| Formula | Case | Method | Result |
|---|---|---|---|
| the reaction HCOOH* → HCO* + OH* on Mo(110) precovered with 2.7 CH2CHCH2 per nm² | 1.12 nm² cell | rev-vdW-DF2 | C-O separation at the saddle point for the dissociating bond 1.75 angstrom; TS imaginary mode frequency with a frozen slab (absolute value) 361 cm⁻¹; total net Bader charge of the adsorbed species in the TS geometry -1.20 e |
| decomposition of molecularly adsorbed CO to surface-bound C and O on the ruthenium (0001) face with a pre-existing O adlayer of 11.8 atoms/nm² | surface cell area 1.02 nm² | rev-vdW-DF2 | C-O separation at the saddle point for the dissociating bond 1.90 angstrom; TS imaginary mode frequency with a frozen slab (absolute value) 480 cm⁻¹; total net Bader charge of the adsorbed species in the TS geometry -0.91 e; ZPE correction to the forward barrier -0.06 eV |
| COH* → OH* + C* on O-precovered Rh(111) (6.0 O/nm²) | surface cell area 1.01 nm² | rev-vdW-DF2 | C-O separation at the saddle point for the dissociating bond 2.19 angstrom; TS imaginary mode frequency with a frozen slab (absolute value) 171 cm⁻¹; total net Bader charge of the adsorbed species in the TS geometry -0.58 e; ZPE correction to the forward barrier -0.06 eV |
| decomposition of chemisorbed or physisorbed CH3CCHC(CH2)O to surface-bound CH3CCHCCH2 and O on Ni/Si-terminated NiSi(111) | - | rev-vdW-DF2 | C-O separation at the saddle point for the dissociating bond 2.30 angstrom; TS imaginary mode frequency with a frozen slab (absolute value) 194 cm⁻¹; total net Bader charge of the adsorbed species in the TS geometry -2.43 e; ZPE correction to the forward barrier -0.08 eV |